1. Ti3Pd2PtGe2Si [Amm2, orthorhombic]: r2SCAN meta-GGA reflectance at 589 nm 44.43 %, RI at 589 nm 3.479, extinction coefficient k at 589 nm 2.231, RI at 193 nm 1.693, extinction coefficient k at 193 nm 2.055